Computed values

Task: estimate the HSE06 on r²SCAN geometries result for an In atom (neighbours O at 2.15, 2.18, 2.24, 2.24, 2.24 and 2.27 Å; nearest metal Ga at 3.16 Å; 5.03 Å from the defect) at an O vacancy holding one H (charge 0; as H on metal; the missing O was bonded to 1 In, 2 Ga and 1 Zn; nearest metals In at 1.8 Å, Ga at 2.0 Å, Zn at 2.2 Å, Ga at 2.5 Å and Ga at 3.5 Å) in amorphous oxide with a metal composition of In:Ga:Zn = 3:2:1 (remark: not checked against measurements; a learned potential made the glass; it may ionize in a larger cell; this method's Ga and In couplings were 30 to 70% too small in two measured radicals; the isotropic part lacks core polarization; this form is never the stable one in HSE06).
Answer: isotropic hyperfine interaction with the indium-115 nucleus 69.7 MHz, ¹¹⁵In HFCC (smallest-magnitude principal component) 67.5 MHz, ¹¹⁵In A-tensor principal value (middle by absolute value) 67.8 MHz and principal ¹¹⁵In hyperfine coupling constant of greatest magnitude 73.8 MHz

Task: estimate the LAK on r²SCAN geometries result for an In atom (neighbours O at 2.10, 2.11, 2.11, 2.14 and 2.28 Å; nearest metal Zn at 3.11 Å; 4.27 Å from the defect) at interstitial H (charge 0; as H on metal; nearest metals Zn at 1.7 Å, In at 2.0 Å, Zn at 3.1 Å, In at 3.2 Å and Ga at 3.3 Å) in amorphous oxide with a metal composition of In:Ga:Zn = 2:1:2 (remark: a learned potential made the glass; the structure isn't a minimum in HSE06; the isotropic part lacks core polarization; this form is never the stable one in HSE06).
Answer: isotropic hyperfine interaction with the indium-115 nucleus -101 MHz, ¹¹⁵In HFCC (smallest-magnitude principal component) -99.0 MHz, ¹¹⁵In A-tensor principal value (middle by absolute value) -102 MHz and principal ¹¹⁵In hyperfine coupling constant of greatest magnitude -102 MHz

Q: What does HSE06 on r²SCAN geometries give for an In atom (neighbours O at 2.05, 2.05, 2.13, 2.33 and 2.34 Å; nearest metal Zn at 2.91 Å; 7.47 Å from the defect) at an O vacancy holding one H (charge 0; as H on metal; the missing O was bonded to 1 In, 1 Ga and 1 Zn; nearest metals Zn at 1.4 Å, Ga at 2.0 Å, In at 3.0 Å, In at 3.2 Å and Ga at 3.3 Å) in a-InGaZnO4 (cooling rate 270 K/ps) (remark: not checked against measurements; a learned potential made the glass; it may ionize in a larger cell; this method's Ga and In couplings were 30 to 70% too small in two measured radicals; the isotropic part lacks core polarization; this form is never the stable one in HSE06)?
A: The isotropic hyperfine interaction with the indium-115 nucleus is 110 MHz, the ¹¹⁵In HFCC (smallest-magnitude principal component) is 107 MHz, the ¹¹⁵In A-tensor principal value (middle by absolute value) is 108 MHz and the principal ¹¹⁵In hyperfine coupling constant of greatest magnitude is 115 MHz.

Q: What does LAK on r²SCAN geometries give for an In atom (neighbours O at 2.06, 2.09, 2.16 and 2.24 Å; H at 2.25 Å; nearest metal Zn at 3.06 Å; 2.02 Å from the defect) at an O vacancy holding one H (charge 0; as H on metal; the missing O was bonded to 2 In and 1 Ga; nearest metals In at 1.7 Å, In at 2.0 Å, Ga at 2.2 Å, Zn at 3.4 Å and Zn at 3.5 Å) in amorphous In-Ga-Zn oxide (In:Ga:Zn = 1:3:2) (remark: not checked against measurements; a learned potential made the glass; the isotropic part lacks core polarization; this form is never the stable one in HSE06)?
A: The isotropic hyperfine interaction with the indium-115 nucleus is 449 MHz, the ¹¹⁵In HFCC (smallest-magnitude principal component) is 419 MHz, the ¹¹⁵In A-tensor principal value (middle by absolute value) is 423 MHz and the principal ¹¹⁵In hyperfine coupling constant of greatest magnitude is 505 MHz.

Q: What does HSE06 on r²SCAN geometries give for an In atom (neighbours O at 2.04, 2.05, 2.07 and 2.14 Å; nearest metal In at 3.38 Å; 2.38 Å from the defect) at an O vacancy (charge +1; the missing O was bonded to 4 In; nearest metals In at 2.0 Å, In at 2.3 Å, In at 2.4 Å, In at 2.8 Å and In at 4.0 Å) in a-In2O3 (remark: not checked against measurements; a learned potential made the glass; it may ionize in a larger cell; this method's Ga and In couplings were 30 to 70% too small in two measured radicals; the isotropic part lacks core polarization; this form is never the stable one in HSE06)?
A: The isotropic hyperfine interaction with the indium-115 nucleus is 95.0 MHz, the ¹¹⁵In HFCC (smallest-magnitude principal component) is 89.0 MHz, the ¹¹⁵In A-tensor principal value (middle by absolute value) is 90.0 MHz and the principal ¹¹⁵In hyperfine coupling constant of greatest magnitude is 106 MHz.

Q: What does HSE06 on r²SCAN geometries give for an In atom (neighbours O at 2.09, 2.17, 2.17, 2.19 and 2.26 Å; nearest metal Ga at 3.04 Å; 2.43 Å from the defect) at an O vacancy (charge +1; the missing O was bonded to 2 In and 1 Ga; nearest metals Ga at 1.9 Å, In at 2.1 Å, In at 2.4 Å, Ga at 3.0 Å and Ga at 3.4 Å) in amorphous In-Ga oxide (In:Ga = 1:2) (remark: not checked against measurements; a learned potential made the glass; this method's Ga and In couplings were 30 to 70% too small in two measured radicals; the isotropic part lacks core polarization; this form is never the stable one in HSE06)?
A: The isotropic hyperfine interaction with the indium-115 nucleus is 53.5 MHz, the ¹¹⁵In HFCC (smallest-magnitude principal component) is 51.2 MHz, the ¹¹⁵In A-tensor principal value (middle by absolute value) is 52.1 MHz and the principal ¹¹⁵In hyperfine coupling constant of greatest magnitude is 57.3 MHz.

Task: estimate the r2SCAN result for an In atom (neighbours O at 2.05, 2.13, 2.17 and 2.18 Å; H at 1.84 Å; nearest metal Zn at 3.05 Å; 1.84 Å from the defect) at an O vacancy holding one H (charge 0; as H on metal; the missing O was bonded to 3 In; nearest metals In at 2.0 Å, In at 2.2 Å, In at 2.4 Å, Zn at 3.4 Å and Zn at 3.5 Å) in amorphous oxide with a metal composition of In:Ga:Zn = 3:1:2 (remark: not checked against measurements; a learned potential made the glass; it may ionize in a larger cell; this method's Ga and In couplings were 30 to 70% too small in two measured radicals; the isotropic part lacks core polarization; this form is never the stable one in HSE06).
Answer: isotropic hyperfine interaction with the indium-115 nucleus 786 MHz, ¹¹⁵In HFCC (smallest-magnitude principal component) 756 MHz, ¹¹⁵In A-tensor principal value (middle by absolute value) 757 MHz and principal ¹¹⁵In hyperfine coupling constant of greatest magnitude 844 MHz

Task: estimate the r2SCAN result for an In atom (neighbours O at 2.10, 2.16, 2.16, 2.22, 2.30 and 2.56 Å; nearest metal Zn at 3.06 Å; 4.36 Å from the defect) at interstitial H (charge 0; as H on metal; nearest metals Zn at 1.7 Å, In at 2.4 Å, Zn at 2.8 Å, In at 2.9 Å and Zn at 3.1 Å) in amorphous In-Zn oxide (In:Zn = 1:2) (remark: a learned potential made the glass; the structure isn't a minimum in HSE06; this method's Ga and In couplings were 30 to 70% too small in two measured radicals; the isotropic part lacks core polarization; this form is never the stable one in HSE06).
Answer: isotropic hyperfine interaction with the indium-115 nucleus -65.5 MHz, ¹¹⁵In HFCC (smallest-magnitude principal component) -63.1 MHz, ¹¹⁵In A-tensor principal value (middle by absolute value) -66.2 MHz and principal ¹¹⁵In hyperfine coupling constant of greatest magnitude -67.1 MHz